Simulation summary

InGaZnO₄ (amorphous, low density, 5.53 g/cm³), Zn atom (bonded to 4 O at 1.94 to 1.99 Å), defect-free, quenched sample 8 by HSE06 on r²SCAN geometries (remark: such values missed their lab check; a learned potential made the glass) → quadrupole coupling C_Q of ⁶⁷Zn 11.0 MHz
gas-phase dissociation HfCpF3⁻ → HfCpF2 + F⁻ by ωB97M-V//ωB97X-D3(BJ) (remark: not checked against measurements; the ion is at best metastable; a dipole-bound anion wouldn't show in this basis) → dissociation energy at 0 K 3.28 eV